First-principles data

* BeCa2Sb2 [I-42d, No. 122]: r2SCAN+rVV10 computed energy gap 0.5 eV
* SnZr7O16 [P1, No. 1]: r²SCAN computed energy gap 4.0 eV
* Si39C41 [P-42m, No. 111]: DD-r2SCANH computed energy gap 2.4 eV
* Ta3Ti3LaN10 [Amm2, No. 38]: r²SCAN computed energy gap 1.2 eV